Calculated properties

| formula | symmetry | functional | volume [Å³ per atom] |
|---|---|---|---|
| Au-Pd-Sn compound AuPdSn | Imm2, No. 44 | MACE-MPA-0 (machine-learned potential) | 20.8 |
| NbRuAs (niobium ruthenium arsenide) | F-43m, No. 216 | r2SCAN meta-GGA | 17.4 |
| ordered Ba0.5Sr0.5AgGe3 | Amm2, No. 38 | DFT (PBEsol) | 21.8 |
| TiPdS2 (titanium palladium sulfide) | P-6m2, No. 187 | r2SCAN meta-GGA | 18.0 |